L10 AgPd (space group P4/mmm) (1 + 1 superlattice) was studied in DFT-PBEsol, where its electrical resistivity at 300 K equals 2 μΩ·cm.

fcc palladium (biaxially strained by -1.5% in the (111) plane) was studied in DFT-PBEsol, where its electrical resistivity at 300 K equals 7 μΩ·cm. When unstrained Pd (fcc, Fm-3m) is measured, the resistivity is 10.2 μΩ cm (298 K).

hexagonal molybdenum monophosphide (biaxially strained by +0.5% in the (0001) plane) was studied in DFT-r2SCAN, where its electrical resistivity at 300 K equals 11 μΩ·cm.

Within DFT-r2SCAN, hexagonal vanadium monophosphide (space group P6₃/mmc) (from an initial WZ structure) (remark: doubtful: two programs disagree under PBEsol) is found to have an electrical resistivity at 300 K of 35 μΩ·cm.

TiNbMoSi (space group P4mm) (on the lattice of TiNbMoGa) was studied in DFT-r2SCAN, where its electrical resistivity at 300 K equals 43 μΩ·cm.

ZrRuAu2 (space group P4/mmm) was studied in DFT-PBEsol, where its electrical resistivity at 300 K equals 15 μΩ·cm.

ZrNbGaC (space group P-6m2) was studied in DFT-r2SCAN, where its electrical resistivity at 300 K equals 51 μΩ·cm.

Within DFT-r2SCAN, rhombohedral WNb (space group R3) is found to have an electrical resistivity at 300 K of 73 μΩ·cm.

orthorhombic ZrMo₂C₂ (space group Immm) was studied in DFT-r2SCAN, where its electrical resistivity at 300 K equals 32 μΩ·cm.

Within DFT-r2SCAN, monoclinic Lu₂ScZrP₄ (space group P2/m) is found to have an electrical resistivity at 300 K of 16 μΩ·cm.

Within DFT-PBEsol, tetragonal ScPd₅Sb (space group P4/mmm) is found to have an electrical resistivity at 300 K of 17 μΩ·cm.

Within DFT-r2SCAN, BaCaCuGe (space group R3m) is found to have an electrical resistivity at 300 K of 68 μΩ·cm.

tetragonal V₂AgGa (space group P4/mmm) was studied in DFT-r2SCAN, where its electrical resistivity at 300 K equals 24 μΩ·cm.

hexagonal Ta₃C₂P (space group P6₃/mmc) was studied in DFT-PBEsol, where its electrical resistivity at 300 K equals 46 μΩ·cm.

Within DFT-PBEsol, monoclinic ordered Ti₀.₅Zr₀.₅ (space group P2₁/m) (using the TiTa cell parameters) (remark: doubtful) is found to have an electrical resistivity at 300 K of 83 μΩ·cm.

MoTa2W3 (space group P4/mmm) was studied in DFT-r2SCAN, where its electrical resistivity at 300 K equals 5 μΩ·cm.